r2SCAN run on IrPd2Sb6 [P-31m] finished: formation energy = -0.3 eV/atom